Calculated properties

Crystal & Case & Functional & Remark & Result \\
\hline
isolated Ru adatom on Cu(100) whose top layer contains Pt at a fraction of 1/4 & - & r2SCAN+rVV10 & this method missed its lab check on metal adatoms; probably depends on the cell's size; the added element's arrangement is assumed; one such structure, met by chance & adsorption energy relative to the gas-phase atom after incorporation into or restructuring of the surface -4.681 eV \\
Ga substituting for B in free-standing single-layer h-BN & - & r2SCAN+rVV10 & - & most stable charge state for EF at midgap 0.00 e \\
FE KNbO3 (tetragonal, P4mm, (001) orientation) contacted on both sides by VN(001) electrodes shorted together & 17 cation planes thick, ending in NbO2, rock-salt VN strained to fit the film, abrupt single-domain model, planes counted from the interface that the polarization points away from & r2SCAN+rVV10 & not checked against measurements & polar cation–anion off-centring along the film normal in cation layer 7 0.16 Å; polar cation–anion off-centring along the film normal in cation layer 8 0.10 Å; polar cation–anion off-centring along the film normal in cation layer 9 0.15 Å; polar cation–anion off-centring along the film normal in cation layer 10 0.09 Å; polar cation–anion off-centring along the film normal in cation layer 11 0.14 Å; polar cation–anion off-centring along the film normal in cation layer 12 0.08 Å \\
gaseous GaMe(vinyl) & name: methyl(vinyl)gallium & ωB97M-V//ωB97X-D3(BJ) & - & r.m.s. radius of the attached electron's orbital in the geometry-optimised anion 2.1 Å \\
low quartz (SiO2) & F dopant on an O site neighboring an Al dopant on a Si site, charge -1, spin 1/2, about C1 symmetry, nucleus: O with 1 Si at 1.58 Å and 1 Al at 1.73 Å, 3.31 Å from the atom with the most spin & PBEsol on HSE06 geometries & this charge is never the stable one & a_iso(¹⁷O) -46.3 MHz; ¹⁷O anisotropic HFCC A_aniso (A∥ = A_iso + 2A_aniso) -2.81 MHz; electric quadrupole interaction constant eQV_zz/h of O-17 -3.85 MHz; atomic spin population (Voronoi partitioning) 0.042 electrons \\
NO adsorption complex on fully NH-terminated TiN(111), the NH sitting in the following N layer positions & molecular adsorption, coverage 1.08 nm⁻² & RPBE & an idealized termination; a bond of the surface opens & d_min(N_ads-Ti_surf) 1.93 Å \\
the gas-phase reaction Si(OCH3)3(CH2CH2CH3) + Si(NH2)4 → Si(NH2)(OCH3)2(CH2CH2CH3) + Si(NH2)3(OCH3) & second reactant: a molecular model of an amino group; surface modeled: silicon nitride & ωB97M-V//ωB97X-D3(BJ) & - & Eckart transmission coefficient for the highest-energy transition state at 100 °C 1; Eckart transmission coefficient for the highest-energy transition state at 200 °C 1; Eckart transmission coefficient for the highest-energy transition state at 300 °C 1; Eckart transmission coefficient for the highest-energy transition state at 400 °C 1 \\
gaseous Nb(NMe2)5 & name: pentakis(dimethylamido)niobium & ωB97M-V//ωB97X-D3(BJ) & not checked against measurements & vertical ionization potential 7.05 eV; adiabatic ionization energy (AIE) 6.16 eV; electron affinity E(optimized neutral) − E(optimized anion) 0.55 eV; anion vertical detachment energy 1.00 eV \\